{"formula": "monoclinic ZrO2", "sg": "P21/c", "case": "interstitial F, net spin 1 μB at charge 0 and 0 μB at charge -1, in a metastable form at charge -1", "xc": "HSE06 hybrid DFT", "acceptor ionization energy (0/-) [eV]": 1.75, "Ec − ε(0/-) [eV]": 3.54}
{"formula": "charge-compensated Cd-doped tetragonal HfO2 (P42/nmc) with Cd on 6.25% of cation sites and vacancies on 3.12% of O sites", "case": "fully relaxed, single Hf30Cd2O62 SQS", "xc": "HSE06 on r2SCAN+rVV10 geometries", "remark": "not checked against measurements; the tetragonal cell is distorted, and is tetragonal only on average", "theoretical energy band gap (counting any defect levels) [eV]": 5.17}
{"formula": "AgAuZn2", "sg": "Fm-3m", "xc": "PBEsol + Boltzmann transport", "remark": "the same calculation in r2SCAN missed its lab check", "phonon-limited electron mean free path at 295 K, calculated as ρλ divided by the phonon-limited resistivity [nm]": 13.2, "current-weighted electron mean free path at 295 K [nm]": 14.2}
{"formula": "HBr adsorbed on bare Ti(0001)", "case": "coverage 0.84 per nm², intact", "xc": "r2SCAN+rVV10", "remark": "the slab's magnetism is unchecked; the slab's magnetism is probably much exaggerated; at best metastable, as a reacted form is lower in r2SCAN+rVV10", "minimum Br-Ti distance between adsorbate Br and surface Ti [Å]": 2.84, "largest change in Br–H bond distance upon adsorption [Å]": 0.023}
{"formula": "Y-doped layered hexagonal AlN (16.7% of cation sites, layers held flat)", "case": "lattice-matched in plane to wurtzite (0001), biaxially strained by -2%, one SQS supercell (Al40Y8N48)", "xc": "HSE06 on r2SCAN+rVV10 geometries", "remark": "this method missed its lab check", "theoretical energy band gap (counting any defect levels) [eV]": 3.79}
{"formula": "Si(100) (2×1) reconstructed surface with every dimer atom capped by one Cl", "case": "reaction MoO2Cl2 → MoO2Cl2(Cl)* (in which the surface's Si-Cl bond parts, with what it took from the surface in brackets), 10 Pa gas pressure, 1.18 nm² cell", "xc": "transition-state theory on optB88-vdW//r2SCAN+rVV10", "remark": "r2SCAN+rVV10 missed its lab check on sticking probabilities", "Arrhenius Ea of the reaction from the adsorbed state at 250 °C [eV]": 0.45, "base-10 logarithm of the unimolecular rate constant from the adsorbed state in s⁻¹ at 250 °C": 6.6, "log10 of the rate constant of the reverse reaction in s⁻¹ at 250 °C": 6.8, "log10(r_fwd / s⁻¹) per site at 250 °C, reverse reaction neglected": -2.8}
{"formula": "amorphous 3:1:2 indium-gallium-zinc oxide", "case": "Ga atom (bonded to 5 O at 1.86 to 2.28 Å), no defects, quench #2", "xc": "r2SCAN meta-GGA", "remark": "such values missed their lab check; a learned potential made the glass", "⁷¹Ga C_Q [MHz]": -17.0, "EFG tensor asymmetry": 0.45}
{"formula": "bare α-quartz SiO2(0001), closed by siloxane bridges", "case": "band of the rock of CH3 bonded to N (mixed with the rock of CH3 bonded to C; rock of CH2 bonded to C and N; the lower in wavenumber of 2 such; 7 modes per cell) at the reacting site after the step Hf(NEtMe)4 → Hf(NEtMe)3* + NEtMe*, cell area 1.4 nm²", "xc": "r2SCAN+rVV10", "remark": "such values missed their lab check in r2SCAN+rVV10; the product may have lower forms", "harmonic band position averaged over modes with intensities as weights [cm-1]": 1118, "vibrational wavenumber in the harmonic approximation with hydrogen exchanged for deuterium [cm-1]": 889}
{"formula": "m-hafnium(IV) oxide", "case": "P incorporated on the O sublattice, 3-fold Hf-coordinated O site, mean distance 2.08 Å, total magnetic moment 0 μB for q = +7 and 1 μB for q = +6", "xc": "HSE06 hybrid DFT", "remark": "it has rearranged away from the named sites; one charge is never the lowest (negative U); an unsure charge correction; other motions may carry the capture; such barriers missed their lab check, and real ones can be far lower", "ΔEb for e⁻ capture (Marcus), initial charge state +7 [eV]": 0.10}
{"formula": "wet-etch step in which aqueous F⁻ with NH4⁺ cleaves the Si-Si bond of Si(SiH3)(OH)2-SiH3 (cluster model of Si)", "case": "3 additional explicit water molecules, 1 M preassociated etchant, alternative associative pathway, not the lowest path found", "xc": "PBE0-D3(BJ)/SMD//B3LYP-D4", "remark": "this method missed its lab check", "Δ‡G at 25 °C (greatest increase from the reactants or any preceding local minimum) [kJ/mol]": 51.5}
{"formula": "unsupported ultrathin film of rutile-phase TiO2 (P42/mnm) consisting of 6 cation planes parallel to (101)", "case": "+2% in-plane biaxial strain, unpassivated", "xc": "r2SCAN+rVV10", "remark": "this method missed its lab check", "Δd_1,2/d_bulk (cation layers counted from the surface, average of both surfaces) [%]": -5.5, "Δd_2,3/d_bulk (cation layers counted from the surface, average of both surfaces) [%]": 3.0, "Δd_3,4/d_bulk (cation layers counted from the surface, average of both surfaces) [%]": -1.1}
{"formula": "hcp Ru(11-20) roughened by 0.75 monolayer of its own atoms on random lattice sites", "case": "mean of 2 samples, 80 Å² surface cell", "xc": "r2SCAN + Boltzmann transport", "remark": "this method missed its lab check", "surface diffuseness 1 − p (0 = fully specular)": 0.806, "surface-scattering contribution to the resistivity–thickness product per surface, thick-film limit, averaged over current directions [μΩ cm nm]": 6.21, "Δρ·d per surface, thick-film limit, I ∥ [0001] [μΩ cm nm]": 3.60, "Δρ·d per surface, thick-film limit, I ∥ [1-100] [μΩ cm nm]": 8.82}